Simulation summary

crystal  space group  theory  G [GPa]  modulus of elasticity [GPa]  Poisson ratio (ν)  calculated density [g/cm3]  modulus of hydrostatic compression [GPa]  universal elastic anisotropy index  experiment
nickeline (NiAs)  P63/mmc  r2SCAN  57.6  153  0.33  7.87  149  0.19  density = 7.78 g/cm³ (nickeline, from specific gravity)
Ca3SnN  Pm-3m  r2SCAN  38.9  95.4  0.23  3.60  58.0  0.30  -
CaZn4  I4/mmm  r2SCAN  17.5  48.1  0.37  5.42  61.9  2.1  -
Cr3SnS8  R-3m  r2SCAN  22.6  57.9  0.28  3.69  43.6  0.27  -
tetragonal Ca5Au2Sn  I4/mcm  r2SCAN  19.2  49.5  0.29  5.08  38.4  0.75  -
tetragonal In2Ga8Al  P4/mmm  r2SCAN  6.9  19.7  0.43  6.06  43.4  3.8  -
VNi2Pd6  C2/m  r2SCAN  69.3  184  0.33  10.8  177  1.0  -
monoclinic Ca2CrNbO6  P21/c  r2SCAN+U  104  262  0.26  4.65  182  0.10  -
trigonal SrNiTeO6  P312  r2SCAN+U  54.7  141  0.29  5.17  105  0.91  -
tetragonal La5Ge3N  I4/mcm  r2SCAN  34.4  82.4  0.20  6.17  45.0  0.38  -
tetragonal KIO4  I41/a  r2SCAN  14.2  36.1  0.27  3.71  26.0  0.47  density = 3.62 g/cm³ (tetragonal, 298 K)
orthorhombic SrMgPd2In4  Amm2  r2SCAN  28.5  74.9  0.31  7.21  66.9  0.65  -
cubic Hf2Mn  Fd-3m  r2SCAN  61.3  152  0.24  11.9  98.6  0.01  -
YbPtSi  Pnma  r2SCAN  51.0  135  0.32  12  124  0.27  -
rhombohedral HfZnPN  R-3m  r2SCAN  62.3  162  0.30  8.07  133  0.71  -
tetragonal Co4ZnAl5  P4/mmm  r2SCAN  97.3  241  0.24  6.01  153  0.75  -
hexagonal Ti6CoGa2  P-62m  r2SCAN  64.9  166  0.28  5.65  127  0.07  -
orthorhombic BaMg5Zn2  Immm  r2SCAN  17.2  44.6  0.29  3.24  35.4  4.0  -
orthorhombic CaAgSi  Imm2  r2SCAN  43.2  107  0.24  4.75  67.9  0.25  -
tetragonal V3O6(AsO4)  P-4m2  r2SCAN+rVV10  40.4  101  0.25  3.73  46.5  2.9  -
cubic LaMgCuGa  F-43m  r2SCAN  27.5  71.9  0.31  5.76  62.2  0.01  -
cubic YZrIr4  F-43m  r2SCAN  112  290  0.30  15.2  238  0.25  -
monoclinic SrAgBiSe3  P21/m  r2SCAN+rVV10  22.6  58.2  0.29  6.58  44.2  0.83  -
rhombohedral SrNiF6  R-3m  r2SCAN+U  29.6  77.3  0.31  4.48  65.8  0.59  -